First-principles data

We ran r²SCAN on an extra La atom in porous organosilicate glass (SiCOH) with two methyl groups to three Si (Fermi level at mid-gap) (remark: not checked against measurements; the glass is a bond-switching model; a higher charge may be more stable) and found that its preferred charge state is 1 e. When an O atom (bonded to 1 In and 2 Ga; 2.38 Å from the defect) at an O vacancy (charge 0; the missing O was bonded to 2 In, 1 Ga and 1 Zn; nearest metals Zn at 1.4 Å, In at 1.8 Å, In at 2.3 Å, Ga at 2.7 Å and Ga at 3.8 Å) in amorphous In-Ga-Zn-O (In:Ga:Zn = 2:3:1) is calculated with HSE06 on r2SCAN geometries (remark: such values missed their lab check; a learned potential made the glass), the ¹⁷O quadrupole coupling C_Q (eQV_zz/h) is 5.89 MHz. When the (S(O) + V(O)) complex in monoclinic hafnium oxide (P2_1/c, No. 14) (at O sites with 3 Hf neighbors (average 2.08 Å) and 3 Hf neighbors (average 2.08 Å), spin moment 1 μB in the +1 charge state and 0 μB in the 0 charge state, with the 0 charge state in a metastable structure) is calculated with HSE, the offset ΔQ of the potential energy curve minima for charge states +1 and 0 is 3.35 amu^½ Å and the largest single-atom relaxation between charge states +1 and 0 is 0.15 Å. When As on N's site next to P on N's site in wurtzite GaN (P63mc) (charge +1, C1 symmetry, local vibrational mode: the 2nd highest of 3, in a phonon gap) is calculated with RPBE at r2SCAN's lattice (remark: its lab check passed, but had no case like this), the harmonic vibrational wavenumber is 465 cm^-1. We ran harmonic transition-state theory on r2SCAN+rVV10//rev-vdW-DF2 on the reaction Ni(iPr-dad)2* → Ni(iPr-dad)* + iPr-dad* on Ni/Si-terminated NiSi(111) precovered with 0.6 iPr-dad per nm² (1.54 nm² cell, iPr-dad: 1,4-diisopropyl-1,4-diazabutadiene) (remark: the same calculation in rev-vdW-DF2 missed its lab check on clean surfaces' barriers; the layer rearranges into a higher form than its reference, and a lower one may exist; DFT didn't follow the whole path; may be too fast, as any rise to the separated fragments isn't counted) and found that its base-10 logarithm of the forward reaction rate constant in s⁻¹ at 200 °C is 5.3, its base-10 logarithm of the forward reaction rate constant in s⁻¹ at 300 °C is 6.7 and its base-10 logarithm of the forward reaction rate constant in s⁻¹ at 400 °C is 7.7. When an O atom (bonded to 1 In and 2 Ga; 2.70 Å from the defect) at interstitial H (charge -1; as H on metal; nearest metals Ga at 1.5 Å, In at 2.5 Å, Ga at 2.6 Å, Ga at 3.1 Å and In at 3.4 Å) in amorphous indium gallium oxide with an atomic In:Ga ratio of 2:1 is calculated with r²SCAN (remark: not checked against measurements; a learned potential made the glass; usually not the lowest form at this charge; includes a lasting rearrangement of the glass; without the cell's charged background, about 0.2 eV higher per unit of positive charge; with the core hole its sign may differ), the initial-state contribution to the O 1s binding energy shift from the average over O atoms in the defect-free film is 0.13 eV and the change in the atom's initial-state O 1s binding energy on introducing the defect is 0.00 eV. When Mg on C's site in C (Fd-3m) (net spin 1 μB at charge -1 and 0 μB at charge -2) is calculated with r²SCAN (remark: from an extrapolated curve; such values missed their lab check), the reorganisation energy λ for q = -1, starting at the q = -2 equilibrium geometry is 0.04 eV and the Huang–Rhys factor in charge state -1, starting from the geometry of charge state -2 is 0.43. We ran optB88-vdW//rev-vdW-DF2 on CH3C* → CH2C* + H* on the Al-terminated D0₂₃ ZrAl3(110) surface (remark: the same calculation in rev-vdW-DF2 missed its lab check) and found that its ETS − EIS, with the adsorbed reactant as initial state is 0.62 eV. When a Ga atom (bonded to 4 O; 3.64 Å from the defect) at an O vacancy with one H 2.8 Å away (charge -1; as H on metal; the missing O was bonded to 2 Ga and 1 Zn; the metals nearest to the vacant site are Ga at 1.5 Å, Ga at 1.5 Å, Zn at 2.6 Å, Ga at 3.5 Å and Zn at 3.5 Å) in amorphous gallium zinc oxide with an atomic Ga:Zn ratio of 2:1 is calculated with HSE06 on r2SCAN geometries (remark: such values missed their lab check; a learned potential made the glass; metals trap two of the electrons), the ⁷¹Ga quadrupole coupling C_Q (eQV_zz/h) is 13.1 MHz. When the (Al(Si) + Al(Si)) complex in 4H-silicon carbide (P6_3mc, No. 186) (4H polytype, charge 0, spin 1, on the quasi-cubic site of Si and the quasi-cubic site of Si, about Cs symmetry, nucleus: C with 3 Si at 1.85 to 1.86 Å and 1 Al at 2.00 Å, 3.15 Å from the atom with the most spin, mean of 2 alike) is calculated with HSE (remark: the ground state is unsure; probably depends on the cell's size), the A_iso(¹³C) is 7.87 MHz, the anisotropic ¹³C HFC A_aniso (A∥ = A_iso + 2A_aniso) is 6.15 MHz, the integrated spin magnetization in the atom's Voronoi volume is 0.146 electrons, the PAW-sphere s spin population of the atom is 0.005 electrons and the p-orbital spin population in the atom's PAW sphere is 0.086 electrons. When the etch reaction SnF4(s) + 2 HBr(g) → SnF2Br2(g) + 2 HF(g) of SnF4 bulk (I4/mmm) is calculated with HSE06-D3(BJ)//r2SCAN+rVV10 (remark: only r2SCAN+rVV10 has a lab check's verdict), the overall reaction energy, normalized per atom removed is 0.38 eV. We ran r2SCAN+rVV10 on the ligand transfer F* + AlCl(CH3)2 → CH3* + AlFCl(CH3), which hands CH3 to a top Zn atom (originally bonded to 5 F) on ZnF2 (110) (surface unit cell of 1.65 nm²) (remark: not checked against measurements) and found that its ΔE of the deepest bound state found vs. the separated reactants is -2.69 eV and its reaction energy from the deepest bound state found to the separated products is 3.01 eV. We ran HSE06 (partly with r2SCAN force constants) + T-matrix and Boltzmann transport on Co on In's site in zinc-blende InAs (F-43m) (charge -1, 3 unpaired electrons, no free-carrier scattering, 1e20 defects/cm³) (remark: the same calculation in r2SCAN missed its lab check on dopants that give free carriers; leaves out scattering by the defect's spin or reorientation) and found that its κ_lat at room temperature with the defects modeled as pure mass disorder is 24.0 W/m·K. We ran rev-vdW-DF2//r2SCAN+rVV10 on Cl2 on the bare (110) surface of rutile SnO2 (molecular adsorption, coverage 0.78 nm⁻²) (remark: not checked against measurements; depends on the slab's thickness; at best metastable, as a reacted form is lower in r2SCAN+rVV10) and found that its binding energy to the surface (negative if bound) is -0.76 eV. We ran PBEsol on r2SCAN geometries on vacancy-assisted silicon migration in AuAl2 (purple plague) (Fm-3m, No. 225) (on the Al sublattice, in a pair with one Al vacancy) (remark: not checked against measurements) and found that its vacancy–solute binding energy, positive for attraction is 0.21 eV. We ran ωB97M-V//ωB97X-D3(BJ) on GeCl4 + PH3 → GeCl3PH2 + HCl (gas-phase protonolysis) and found that its Eckart tunnelling factor κ at 100 °C for the highest TS is 1.9, its Eckart tunnelling factor κ at 200 °C for the highest TS is 1.5, its Eckart tunnelling factor κ at 300 °C for the highest TS is 1.3 and its Eckart tunnelling factor κ at 400 °C for the highest TS is 1.2. We ran transition-state theory on rev-vdW-DF2//r2SCAN+rVV10 on the reaction B2H6 → H* + B2H5* (dissociative adsorption) on unpassivated Al(111) surface (surface cell area 1.10 nm²) (remark: r2SCAN+rVV10 missed its lab check on barriers) and found that its log₁₀ of the rate of crossing the barrier from the gas, per free site, in s⁻¹, at p = 1 Torr and T = 100 °C is -7.1, its log₁₀ of the rate of crossing the barrier from the gas, per free site, in s⁻¹, at p = 1 Torr and T = 200 °C is -5.0, its log₁₀ of the rate of crossing the barrier from the gas, per free site, in s⁻¹, at p = 1 Torr and T = 300 °C is -3.6, its log₁₀ of the rate of crossing the barrier from the gas, per free site, in s⁻¹, at p = 1 Torr and T = 400 °C is -2.6, its log10 k (s⁻¹) for barrier crossing from the adsorbed state, 100 °C is -0.3 and its log10 k (s⁻¹) for barrier crossing from the adsorbed state, 200 °C is 2.3. When a P(i) center in h-boron nitride is calculated with G0W0 from r2SCAN + r2SCAN+rVV10 relaxation energies (remark: a lower state may be missing; an unsure finite-size correction; the host's gap may be too narrow; not converged with the cell's size; not checked against measurements), the ε(−/3−) − Ev is 5.00 eV. We ran r²SCAN on cubic SrTiO3 (Pm-3m) with Ce on 6.25% of the Sr sites (1.0×10²¹ cm⁻³) (periodic array of neutral dopants, at the undoped r2SCAN lattice, no spin-orbit coupling) (remark: the same calculation in HSE06 missed its lab check; forms that distort the whole host were lower) and found that its theoretical ΔEg on doping (host-like band edges) is 0.121 eV. When Fe in solid solution in CoSi2 (cobalt disilicide) (Fm-3m, No. 225) (Δμi ≤ 0 and vacancy E_f ≥ 0 as the only bounds on the rich limits, no limits from other compounds) is calculated with r²SCAN (remark: not checked against measurements), the activation energy for interstitial diffusion at equilibrium under Co-rich conditions, referenced to the most stable site is 2.80 eV and the activation energy for interstitial diffusion at equilibrium under Si-rich conditions, referenced to the most stable site is 2.80 eV. We ran HSE on H at an interstitial site in amorphous In-Si oxide (In:Si = 5:1 at. ratio) (mean value over samples) (remark: a learned potential made the glass; the activation energy is too high, to judge by measurements on In-Ga-Zn oxides) and found that its migration energy for long-range transport measured from the global-minimum site, charge state +1 is 1.38 eV. When Co impurity at the coincidence-matched Ir(111)/Ta(110) (bcc) heterointerface (A = 0.77 nm² per solute, coincidence lattice of 6:5 surface meshes, azimuthal rotation 19.5°, Ta strained by 0.8% and -1.3%) is calculated with r²SCAN (remark: not checked against measurements; an idealized interface, with no sites tried inside the Ta; the conductor would break within itself first), the solute free-surface segregation energy, Ir fracture surface vs bulk Ir substitutional site (negative if favourable) is -0.27 eV. When the band of the bend of OH bonded to Si (mixed with the Si-O stretch of OH bonded to Si; motion of the slab's own bonds; the higher in wavenumber of 2 such; one mode per cell) at the reacting site before the step O-MoCl4* + H2O → O-MoCl3(OH)* + HCl (earlier: MoCl5 binds at O-H and loses Cl as HCl) on hydroxylated α-cristobalite SiO2(101) (single silanols, 4.9 OH/nm²) (1.6 nm² supercell) is calculated with r2SCAN+rVV10 (remark: not checked against measurements), the IR band intensity per simulation cell (electric field along the surface normal) is 1.4 km/mol. When the second intermediate in W–O bond cleavage of WO2(OH)-OWO2OH (WO3 cluster model) by HF in water (3 further explicit waters, etchant at 1 mol/L, a path on which the metal first binds the new group; at this point: with the bond whole and a new group other than water on the metal) is calculated with ωB97M-V/SMD//B3LYP-D4, the W(central)–O(leaving) Wiberg index is 0.24, the IAO partial charge of the central W is 2.10 e, the IAO partial charge of the leaving oxygen atom is -0.83 e and the W-F WBO (newly formed bond) is 0.59. When a lone Mn atom adsorbed on Ta(110) with both in-plane lattice constants expanded by 1.5% is calculated with transition-state theory on PBEsol with r2SCAN+rVV10's prefactor (remark: not checked against measurements), the hopping rate per path in the easiest direction at 25 °C is 160000 s⁻¹, the hopping rate per path in the easiest direction at 100 °C is 4.5e+06 s⁻¹, the hopping rate per path in the easiest direction at 250 °C is 2e+08 s⁻¹ and the hopping rate per path in the easiest direction at 400 °C is 1.7e+09 s⁻¹. When N_O near the a-Al2O3/a-InGaZnO4 interface (6.6 Å from interface 2 in a-InGaZnO4, coordinated by 2 Ga, 1 In and 1 Zn) is calculated with HISS (remark: one site in one model; includes a wider rearrangement of the stack; not converged with the cell's size; an unsure charge correction; the same calculation in HSE06 missed its lab check), the (+5/-1) charge transition level above the a-InGaZnO4 VBM is 2.51 eV. We ran r²SCAN on interstitial Cl in Ni2Al3 (P-3m1) (most stable site, Cl next to 4 Al, host Ni displaced off the lattice sites, Cl taken from Cl2 gas) (remark: not checked against measurements; the lowest interstitial has a host atom off its site, which may take a high barrier to reach; in the undisturbed crystal it would dissolve less, bind to vacancies much more strongly and perhaps move faster) and found that its solution energy without ZPE correction is 1.99 eV and its dissolution energy including zero-point vibrational energy is 2.02 eV. When the H2* → 2H* step on Ir(211) precovered with hexafluoroacetylacetonate (hfac) at 2.2 per nm² (1.82 nm² cell, hfac: hexafluoroacetylacetonate) is calculated with RPBE//rev-vdW-DF2 (remark: the saddle is mainly another motion than the bond's breaking; the clean surface's value is doubtful; the clean surface's cell may differ in width), the TS energy shift, covered minus clean surface, gas-referenced is 0.00 eV. When interstitial P in alpha-Al2O3 (R-3c) (charge -1) is calculated with HSE, the shortest P–O interatomic distance is 1.62 Å, the spring constant for stretching between phosphorus and the closest oxygen atom is 29.3 eV/Å², the shortest P–Al interatomic distance is 2.09 Å, the spring constant for stretching between phosphorus and the closest aluminum atom is 21.1 eV/Å², the separation of phosphorus from its 2nd nearest neighbouring aluminum atom is 2.19 Å and the k_stretch(P–Al) for the 2nd closest Al atom to P is 12.7 eV/Å². We ran harmonic transition-state theory on rev-vdW-DF2 on the reaction CH2NH2* → CH2NH* + H* on Al/Cu-terminated θ-CuAl2(101) (remark: this method missed its lab check on barriers) and found that its base-10 logarithm of the forward reaction rate constant in s⁻¹ at 200 °C is 3.1, its base-10 logarithm of the forward reaction rate constant in s⁻¹ at 300 °C is 4.8, its base-10 logarithm of the forward reaction rate constant in s⁻¹ at 400 °C is 6.1 and its log10 kb (s⁻¹ per site, unit coverages) at 300 °C is 3.4. We ran BEEF-vdW on rev-vdW-DF2 geometries on an ordered monolayer of the amine C18H39N (R-NH2 → RNH2*, R = octadecyl) on bare rutile GeO2(110) (remark: not checked against measurements; sensitive to the slab's thickness; a small difference, which magnifies errors) and found that its ΔE per added molecule (2.80 → 3.74 molecules/nm², ΔE < 0 favorable) is -1.8 eV. When the aqueous conversion of [Zr(C3H3O4)(OH)(H2O)4]²⁺ (pentagonal bipyramidal, singlet, ligand bound by 2 carboxyl O, protonated at carboxyl O) to [Zr(C3H3O4)(OH)(H2O)5]²⁺ (dodecahedral, singlet, ligand bound by 2 carboxyl O, protonated at carboxyl O) (balanced by liquid water; ligand, in any protonation state: malonate) is calculated with ωB97M-V/SMD//B3LYP-D4 with no outer waters (remark: not checked against measurements), the ΔG° at 25 °C is 4.4 kJ mol⁻¹.